{"compound": "cubic Al2Au", "space_group": "Fm-3m", "system": "free-standing [100] nanowire (d = 1.17 nm), wire stoichiometry Al24Au12, 36 atoms in the 1D unit cell, temperature 300 K, axial current flow", "method": "r2SCAN", "remark": "not checked against measurements; partly reconstructed from the ideal cut", "ballistic conductance [G₀]": 7.31, "ballistic Landauer conductance per cross-sectional area G/A [×10¹⁵ S/m²]": 0.524, "area-normalized ballistic conductance relative to bulk": 0.714, "fraction of bulk conductivity at the same constant scattering time": 0.261}
{"compound": "hexagonal Si2Ta", "space_group": "P6222", "system": "free-standing [10-10] nanowire (d = 0.58 nm), wire stoichiometry Ta5Si10, 15 atoms in the 1D unit cell, temperature 300 K, axial current flow", "method": "PBEsol + non-self-consistent spin-orbit coupling on rescaled r2SCAN geometries", "remark": "not checked against measurements; partly reconstructed from the ideal cut", "ballistic conductance at E − EF = -0.2 eV [G₀]": 0.989, "ballistic conductance at E − EF = -0.1 eV [G₀]": 1.06, "ballistic conductance at E − EF = +0.1 eV [G₀]": 1.99, "ballistic conductance at E − EF = +0.2 eV [G₀]": 1.98}